Formula; System; Theory; Remark; Result
amorphous SiO2 with 4.1 OH/nm²; reaction O-H* + MoOCl4 → O-MoOCl3* + HCl, 1.45 nm² supercell; r²SCAN+rVV10; "this method missed its lab check on barriers; one patch of a glass that a learned potential made; the slab has a lower form"; "surface reaction barrier starting from the adsorbed state 0.52 eV; apparent activation energy relative to the separated reactants -0.44 eV"
c-elemental silicon; Pd-H pair (Pd_{Si}–H_{i}), charge 0, spin 1/2, about C1 symmetry, nucleus: Si with 4 Si at 2.35 to 2.37 Å, 5.89 Å from the atom with the most spin; DD-PBE0 on HSE06 geometries; the isotropic part lacks core polarization; "A_iso(²⁹Si) -17.6 MHz; axial spin-dipolar term b of the ²⁹Si A-tensor (A∥ = a_iso + 2b) -3.45 MHz"
Si3N4 in the amorphous state; reaction Si-N + NH3 → Si-NH2 + H-N of one molecule with one Si-N bond, one scissile bond of 1.65 Å chosen for a low-energy transition state and product, 4 N around the attacked Si, 3 Si around the leaving N at 118° and 132° to the scissile bond; PBE0-D3(BJ) on r²SCAN+rVV10 geometries; "not checked against measurements; a learned potential made the glass"; ΔE(free molecule + empty glass → pre-reaction complex) -0.92 eV
gaseous AlH2(CH2CHCH2); 10 Pa partial pressure, N2 buffer gas at 100 Pa; unimolecular rate theory on ωB97M-V//PBE0-D3(BJ); this method missed its lab check on main-group rates; "log10 k_uni (k_uni in s⁻¹, summed over all one-step decomposition channels) at 100 °C -5.6; log10 k_uni (k_uni in s⁻¹, summed over all one-step decomposition channels) at 200 °C -1.7; log10 k_uni (k_uni in s⁻¹, summed over all one-step decomposition channels) at 300 °C 0.9; log10 k_uni (k_uni in s⁻¹, summed over all one-step decomposition channels) at 400 °C 2.7; decomposition temperature at a total one-step unimolecular rate of 0.01 s⁻¹ 190 °C"
the gas-phase reaction SiHMe(OEt)2 + NH3 → SiHMe(NH2)(OEt) + EtOH; -; ωB97M-V//PBE0-D3(BJ); "not checked against measurements; the barrier from the reactants' complex may be much higher"; "ΔH‡ (298 K), one step, relative to separated reactants 113.4 kJ mol⁻¹; Gibbs free energy of activation at 298 K and 1 bar (one step, relative to separated reactants) 162 kJ mol⁻¹; Gibbs free energy of activation at 500 K and 1 bar (one step, relative to separated reactants) 196 kJ mol⁻¹; Gibbs free energy of activation at 700 K and 1 bar (one step, relative to separated reactants) 229 kJ mol⁻¹"
amorphous InGaZnO_x (In/Ga/Zn molar ratio 1/3/6); Zn atom (bonded to 4 O at 1.91 to 2.11 Å), defect-free, melt-quenched sample 4; LAK on r²SCAN geometries; "such values missed their lab check; a learned potential made the glass"; C_Q(⁶⁷Zn) 36.7 MHz
SnS-structured monolayer GeSe; +2% uniaxial armchair strain, no in-plane Poisson relaxation, optimization started from the polar phase; HSE06 on r²SCAN+rVV10 geometries; not checked against measurements; calculated bandgap energy 2.05 eV
the reaction C2H5* + O* → CH3CH* + OH* on Mo(110); -; rev-vdW-DF2; this method missed its lab check; activation energy relative to the separately adsorbed reactants 1.34 eV
N2H4 on p(2×2)-O/Ir(111), 0.25 ML O in fcc hollows; molecular adsorption, coverage 0.98 nm⁻²; r²SCAN+rVV10; -; "net Bader charge of the adsorbate 0.31 e; Φ(with adsorbate) − Φ(without adsorbate) -0.62 eV"
low-density a-InGaZnO4 (ρ = 5.24 g/cm³); "O atom (neighbours Zn at 1.87 Å (which has 3 O), Zn at 1.98 Å (4 O), Zn at 2.08 Å (4 O), In at 2.20 Å (3 O); 2.55 Å from the defect) at an O vacancy (charge 0; the missing O was bonded to 3 In and 1 Zn; nearest metals In at 1.5 Å, In at 2.0 Å, Zn at 2.8 Å, In at 2.8 Å and In at 3.3 Å)"; LAK ΔSCF on r²SCAN geometries; "not checked against measurements; a learned potential made the glass"; ΔBE(O 1s) relative to the O mean in the defect-free film 0.00 eV
amorphous HfO2 with 6.7 OH groups/nm²; "surface O atom (bonded to 2 H and Hf; donating an H bond to Br, donating an H bond to O; 0.1 Å below the adsorbate-free surface's top heavy atom) beside reacted HBr (split into Br (with no bond to the surface) and H (on O)), at a coverage of 0.84/nm²"; r²SCAN+rVV10; "one small patch, and a learned potential made the glass; other products may be lower"; "shortest O–H bond length 0.97 Å; O-H bond length (max) 1.04 Å; oxygen–hafnium bond length 2.21 Å; H···acceptor distance of the hydrogen bond donated to O 1.51 Å; H···acceptor distance of the hydrogen bond donated to Br 2.50 Å"
extra Si atom adsorbed on the terminating Si layer of FeB-type TiSi(100); ideal surface with the energetically preferred termination; RPBE; "not checked against measurements; uses lower magnetic states in which it wasn't relaxed; this ideal face wouldn't be stable in equilibrium"; effective formation energy with chemical potentials set by the stoichiometric bulk crystal at 300 °C -0.13 eV